Computed values

[PBEsol on HSE06 geometries] monoclinic Ga₂O₃, Fe_Ga-Zn_Ga, charge +2, spin 3, on the Ga site with 4 O at a mean 1.84 Å and the Ga site with 6 O at a mean 2.00 Å, about C1 symmetry, nucleus: Ga with 4 O at 1.82 to 1.87 Å, 6.59 Å from the atom with the most spin (remark: the ground state is unsure; not a gapped ground state in this method; the isotropic part lacks core polarization): isotropic ⁶⁹Ga hyperfine coupling a = -10.7 MHz, axial ⁶⁹Ga hyperfine coupling b (A∥ = a + 2b) = 0.26 MHz
[PBEsol on HSE06 geometries] wurtzite GaN (P63mc), Fe on Ga's site next to S on N's site, charge 0, spin 2, about Cs symmetry, nucleus: Ga with 4 N at 1.92 to 1.97 Å, 2.88 Å from the atom with the most spin, mean of 2 alike (remark: the isotropic part lacks core polarization): isotropic ⁶⁹Ga hyperfine coupling a = 6.62 MHz, axial ⁶⁹Ga hyperfine coupling b (A∥ = a + 2b) = 0.84 MHz